Computed values

Compound; Case; Functional; Remark; Shortest bond length Ni-Si [Å]; Longest bond length Ni-Si [Å]; Shortest bond length Ni-C (to the adsorbate) [Å]; Longest bond length Ni-C (to the adsorbate) [Å]
bare NiSi(010), in the setting Pnma, whose b is the shortest axis; "surface Ni atom (bonded to 4 Si, and to 2 C of the adsorbate; 0.1 Å above the adsorbate-free surface's top heavy atom) beside intact adsorbed CoCp2, coverage 0.89 per nm²"; r²SCAN+rVV10; "the thin slab distorts; the surface is metastable, as it has a lower form; partly dissociated, with a bond stretched by over 18%; a bond of the surface opens"; 2.22; 2.35; 2.27; 2.37